Simulation summary

Q: What does r²SCAN give for interstitial H near the interface of amorphous HfO2 on amorphous Al2O3 (5.8 Å into the amorphous HfO2 from interface 1, bonded to 1 O at charge +1, bonded to 3 Hf at charge -1) (remark: one site in one model; its depth differs with its charge; the same calculation in HSE06 missed its lab check)?
A: The thermodynamic transition level ε(+1/-1) relative to the valence band maximum of amorphous HfO2 is 3.32 eV.

Q: What does TASK give for oxygen vacancy near the a-HfO2/a-SiO2 interface (0.8 Å deep in a-SiO2, measured from interface 1) (remark: one site in one model; a metastable level in HSE06; a lower state of another sort isn't counted; the same calculation in HSE06 missed its lab check)?
A: The thermodynamic transition level ε(-1/-2) relative to the valence band maximum of amorphous HfO2 is 4.39 eV.